Computed values

Formula; Symmetry; System; Functional; Remark; Defect formation energy [eV]
hexagonal MgRu₆As₄; P6̄m2; neutral Mg-on-Ru antisite defect (Mg_Ru) (4-fold site), 33-atom cell, chemical potentials of the pure elements; GGA-PBEsol; -; 0.02
WMo3Se5Te3; Pm; neutral Se interstitial, 24-atom cell, from the pure elements; vdW-DF-cx; doubtful: it includes the strain energy of another functional's geometry; 2.19